Calculated properties

| Crystal | Space group | System | Functional | Remark | Result |
|---|---|---|---|---|---|
| hexagonal TiPt$_{2}$Ga | No. 194 | - | PET-MAD-S 1.6 (machine-learned potential) | - | VRH shear modulus G 51.43 GPa; Young's modulus E in the Hill approximation 140.8 GPa; C$_{11}$ 291.9 GPa; C$_{12}$ 138.3 GPa; C$_{13}$ 119.7 GPa; C$_{33}$ 275.5 GPa |
| rhombohedral BaHfSe$_{3}$ | No. 167 | - | SCAN+rVV10 | - | harmonic average of the effective mass of holes over crystal directions 0.242 m0 |
| tetragonal Mg$_{2}$TeF$_{2}$ | No. 139 | - | DFT (PBEsol) | - | incompressibility 75 GPa |
| tetragonal CsRbGeF$_{4}$Br$_{2}$ | No. 119 | - | r2SCAN meta-GGA | - | frequency of the highest optical mode at Γ in the computed cell 582.5 1/cm; energy of mixing ΔE$_{mix}$ (reference states: Rb$_{2}$GeF$_{4}$Br$_{2}$ and Cs$_{2}$GeF$_{4}$Br$_{2}$, both in space group I4/mmm) 5.601 meV per atom |
| orthorhombic KGaO$_{2}$ | No. 33 | on the lattice of KAlO2 | HSE06 hybrid DFT | - | frequency of the lowest Γ-point optical mode (negative values denote imaginary frequencies) 58.15 1/cm |
| MnCo2Al | Fm-3m | +1.6% biaxial strain in the (001) plane, other dimensions held | DFT-LDA | - | electronic DOS in a window of about ±0.2 eV centered on the Fermi energy 0.608 states/eV per atom; ⟨v$_{F}$⟩ 1.532 10⁵ m/s; DOS spin polarization near E$_{F}$ 76.69 %; largest atomic spin magnetic moment 2.543 μB |
| YAu2Al | Fm-3m | - | DFT (PBEsol) | - | electronic DOS in a window of about ±0.2 eV centered on the Fermi energy 0.420 states/eV per atom; ⟨v$_{F}$⟩ 7.899 10⁵ m/s |
| rhombohedral Na$_{2}$BaSnBr$_{6}$ | No. 146 | - | DFT (PBEsol) | - | C$_{33}$ 19.92 GPa; C$_{44}$ 7.33 GPa; ν (Hill average) 0.358; longitudinal wave velocity of the polycrystalline aggregate 2.503 km s⁻¹; transverse sound velocity v$_{t}$ of the polycrystalline aggregate 1.178 km s⁻¹; elastic Debye temperature θ$_{D}$ 122.3 K |
| Mg3Ni2Cu | Cmmm | - | PET-OMat-S (machine-learned potential) | without LO-TO splitting | highest phonon wavenumber at q = 0 (without LO–TO splitting) 299 1/cm |
| SrMg2Cu2 | I4/mmm | - | r2SCAN meta-GGA | - | formation enthalpy 0.0 eV per atom |
| cubic Rb$_{2}$PdH$_{6}$ | No. 225 | - | DFT-LDA | - | electron effective mass m* 0.68 m0 |
| tetragonal NaLiGa$_{2}$Te$_{4}$ | No. 82 | - | DFT (PBEsol) | - | frequency of the lowest Γ-point optical mode (negative values denote imaginary frequencies) 33.32 1/cm; average electronic part of the relative permittivity 7.121; directionally averaged long-wavelength refractive index 2.668 |